With r²SCAN, we obtain for AsCrMn2N (I-42m) (remark: metallic, and in good metals electrons carry most of the heat) a B/G of 1.78, a longitudinal speed of sound of 4.95 km/s, a S-wave velocity V_S of 2.81 km/s, a Debye-averaged speed of sound of 3.12 km/s, a Debye temperature of 392 K and a minimum lattice thermal conductivity κ_min of 1.0 W/(m·K).
With r²SCAN, we obtain for CHf4N (Imma) (remark: metallic, and in good metals electrons carry most of the heat) a B/G of 3.42, a longitudinal speed of sound of 4.19 km/s, a S-wave velocity V_S of 1.92 km/s, a Debye-averaged speed of sound of 2.17 km/s, a Debye temperature of 257 K and a minimum lattice thermal conductivity κ_min of 0.71 W/(m·K).
With r2SCAN+rVV10, we obtain for C22H24La2O16 (P-1) a B/G of 2.99, a longitudinal speed of sound of 3.67 km/s, a S-wave velocity V_S of 1.77 km/s, a Debye-averaged speed of sound of 1.98 km/s, a Debye temperature of 272 K and a minimum lattice thermal conductivity κ_min of 0.85 W/(m·K).
With r²SCAN, we obtain for CdHg2O6Se (P-1) a B/G of 3.53, a longitudinal speed of sound of 3.43 km/s, a S-wave velocity V_S of 1.56 km/s, a Debye-averaged speed of sound of 1.76 km/s, a Debye temperature of 209 K and a minimum lattice thermal conductivity κ_min of 0.58 W/(m·K).
Calculations on Ag2Ca4N (I41/amd) with r²SCAN (remark: metallic, and in good metals electrons carry most of the heat) yield a B/G of 2.24, a longitudinal speed of sound of 4.30 km/s, a S-wave velocity V_S of 2.28 km/s, a Debye-averaged speed of sound of 2.54 km/s, a Debye temperature of 263 K and a minimum lattice thermal conductivity κ_min of 0.60 W/(m·K).
Calculations on LaMg4Al2 (Cmmm) with r²SCAN (remark: metallic, and in good metals electrons carry most of the heat) yield a B/G of 1.56, a longitudinal speed of sound of 5.60 km/s, a S-wave velocity V_S of 3.29 km/s, a Debye-averaged speed of sound of 3.65 km/s, a Debye temperature of 378 K and a minimum lattice thermal conductivity κ_min of 0.82 W/(m·K).
With r²SCAN, we obtain for Ge2MnSc2 (C2/m) (remark: metallic, and in good metals electrons carry most of the heat) a B/G of 1.44, a longitudinal speed of sound of 5.85 km/s, a S-wave velocity V_S of 3.51 km/s, a Debye-averaged speed of sound of 3.88 km/s, a Debye temperature of 440 K and a minimum lattice thermal conductivity κ_min of 1.0 W/(m·K).
Calculations on NbRu3Ta2 (Pmma) with r²SCAN (remark: metallic, and in good metals electrons carry most of the heat) yield a B/G of 3.30, a longitudinal speed of sound of 5.26 km/s, a S-wave velocity V_S of 2.44 km/s, a Debye-averaged speed of sound of 2.75 km/s, a Debye temperature of 327 K and a minimum lattice thermal conductivity κ_min of 0.90 W/(m·K).
Calculations on Zr2Mn3Ga (R-3m) with r²SCAN (remark: metallic, and in good metals electrons carry most of the heat) yield a B/G of 1.21, a longitudinal speed of sound of 5.31 km/s, a S-wave velocity V_S of 3.33 km/s, a Debye-averaged speed of sound of 3.67 km/s, a Debye temperature of 426 K and a minimum lattice thermal conductivity κ_min of 1.0 W/(m·K).
Calculations on Ga2RhY (Cmcm) with r²SCAN (remark: metallic, and in good metals electrons carry most of the heat) yield a B/G of 3.87, a longitudinal speed of sound of 4.34 km/s, a S-wave velocity V_S of 1.90 km/s, a Debye-averaged speed of sound of 2.15 km/s, a Debye temperature of 244 K and a minimum lattice thermal conductivity κ_min of 0.66 W/(m·K).
With r²SCAN, we obtain for Pd2SiSm (Pnma) (remark: metallic, and in good metals electrons carry most of the heat) a B/G of 2.82, a longitudinal speed of sound of 4.62 km/s, a S-wave velocity V_S of 2.27 km/s, a Debye-averaged speed of sound of 2.54 km/s, a Debye temperature of 289 K and a minimum lattice thermal conductivity κ_min of 0.74 W/(m·K).
With r²SCAN, we obtain for BrIn5S5 (Pmn21) a B/G of 1.94, a longitudinal speed of sound of 3.55 km/s, a S-wave velocity V_S of 1.96 km/s, a Debye-averaged speed of sound of 2.19 km/s, a Debye temperature of 223 K and a minimum lattice thermal conductivity κ_min of 0.49 W/(m·K).